Calculated properties

InGaZnO$_{4}$ (amorphous, low density, 5.53 g/cm³), O atom (neighbours In at 2.13 Å (which has 5 O), In at 2.17 Å (3 O), In at 2.24 Å (5 O), In at 2.62 Å (6 O); 2.59 Å from the defect) at an O vacancy holding one H (charge 0; as H on metal; the missing O was bonded to 2 In and 1 Zn; nearest metals Zn at 1.9 Å, In at 2.2 Å, In at 2.2 Å, In at 3.2 Å and Zn at 3.2 Å); DFT (r2SCAN) (remark: a learned potential made the glass; it may ionize in a larger cell; this form is never the stable one in HSE06); N$_{s}$↑ − N$_{s}$↓ in the atom's PAW sphere 0.006 electrons; p contribution to the atom's net spin in its projector augmented-wave (PAW) sphere 0.050 electrons